First-principles data

We ran PBE on monoclinic ordered Rb0.5K0.5LaSe2 in C2/m and found that its mean distance d_avg of the 6 nearest atoms from the Se site is 3.249 Å. When monoclinic CdMn5Se6 in C2/m is calculated with PBE (remark: not the ground state), the mean distance d_avg of the 6 nearest atoms from the Se site is 2.731 Å.